When Pd₂Co (C2/m) (spins ferromagnetic) is calculated with HSE12s, the calculated energy band gap is 0.00 eV.